Calculated properties

## L10 FePd
MACE-MPA-0 (machine-learned potential) results
total energy with respect to the CuPt structure type: -61.79 meV/atom

## Rb4Pd3Ni3S8 in C2
SevenNet-0 (machine-learned potential) results
bulk modulus: 21 GPa

## MoW3S8 in Imm2, (010) biaxial strain, ε = -3%
PBE+D3(BJ) results
d_max from Mo to its first coordination shell: 2.386 Å
strain along the (010) plane normal: 1.017 %

## TiSi2O6 in C2
DFT (PBE) results
static εr: 5.5

## KBiO2 in R-3m, P = 5 GPa
DFT (PBE) results
lattice constant a: 3.562 Å
lattice parameter c: 18.45 Å
volumetric mass density: 6.883 g cm⁻³
mean nearest-neighbor separation: 2.501 Å
shortest center-to-vertex distance in the O coordination polyhedron: 2.428 Å
d_max from O to its first coordination shell: 2.428 Å

## NbW3O8 in P2/m
DFT (PBE) results
average volume per atom: 11.5 A^3/atom

## WSiC2 in P63mc
DFT (PBEsol) results
volumetric mass density: 8.496 g cm⁻³
mean nearest-neighbor separation: 1.927 Å
lattice constant a: 3.086 Å
lattice parameter c: 11.18 Å
avg. NN distance at the W site (4 neighbors): 2.046 Å

## W3MoS6Se2 in Imm2, (010) biaxial strain, ε = -2%
PBE+D3(BJ) results
average volume per atom: 17.4 A^3/atom

## L12 FePd3 in Pm-3m, +0.8% biaxial strain in the (110) plane
DFT (PBEsol) results
DOS within ~0.2 eV of EF: 0.944 states/eV per atom
⟨vF⟩: 2.916 10⁵ m/s
spin polarization P close to the Fermi level: -47.71 %
maximum site-projected spin moment: 3.257 Bohr magnetons
total energy per atom referenced to zero strain: 1.865 meV/atom
average in-plane stress (tensile positive): 2.739 GPa
experiment: unstrained FePd3 (AuCu3 type, Pm-3m): ordered moment 2.73 μB (for Fe, literature value, atomic order possibly incomplete)

## AlBiFe2O6 in R3, at the lattice parameters of TiBiFe2O6
DFT (PBEsol) results
mean nearest-neighbor separation: 1.982 Å
avg. NN distance at the Al site (6 neighbors): 1.965 Å

## Mg2CdZn3O6 in P3m1
PBEsol+D3 results
average electron effective mass: 0.25 m₀

## face-centered cubic W
SevenNet-0 (machine-learned potential) results
remark: doubtful: the cell is unstable against strain in DFT
elastic constant C11: 148.4 GPa
elastic constant C12: 213.6 GPa
elastic constant C44: -59.48 GPa

## In2GeSiO7 in Cm, +1.5% (100) biaxial strain, out-of-plane dimension fixed
DFT (PBE) results
lowest zone-centre optic mode frequency (negative when imaginary): 95.26 cm^-1

## BaSnSO6 in F-43m
r2SCAN meta-GGA results
average volume per atom: 12.1 A^3/atom

## AlBNAs in R3m
DFT-LDA results
calculated VBM–CBM gap: 0.24 eV

## YIn2AlN4 in Pmm2
PET-OMat-S (machine-learned potential) results
average volume per atom: 12.5 A^3/atom